Calculated properties

Task: estimate the rev-vdW-DF2 result for IrF6 adsorbed on the Ir(211) surface precovered with 7.3 × 10^14 O atoms/cm² (supercell area of 1.09 nm²) (remark: the layer rearranges into a higher form than its reference, and a lower one may exist).
Answer: minimum adsorbate–surface F–Ir distance 2.15 Å and d_max(Ir-F) within the adsorbate 2.02 Å